{"formula": "reactant complex of the gas-phase ligand exchange Ta((CH3)3CN)(N(CH3)2)3 + BH3 → TaH((CH3)3CN)(N(CH3)2)2 + BH2N(CH3)2", "case": "singlet spin state", "xc": "r2SCAN-D4//ωB97X-D3(BJ)", "remark": "not checked against measurements", "relative enthalpy ΔH at 298 K (isolated reactants taken as zero) [kJ/mol]": -179.3}
{"formula": "gaseous GeCl3(NC4H8)", "case": "name: trichloro(pyrrolidino)germane", "xc": "binary-encounter-Bethe (BEB) theory on G0W0 levels//ωB97X-D3(BJ)", "remark": "not checked against measurements", "electron-impact total ionization cross section (TICS) at 10 eV [Å²]": 0.0754, "electron-impact total ionization cross section (TICS) at 12 eV [Å²]": 0.379, "electron-impact total ionization cross section (TICS) at 15 eV [Å²]": 3.26, "electron-impact total ionization cross section (TICS) at 20 eV [Å²]": 9.25, "electron-impact total ionization cross section (TICS) at 30 eV [Å²]": 17.8, "electron-impact total ionization cross section (TICS) at 50 eV [Å²]": 24.6}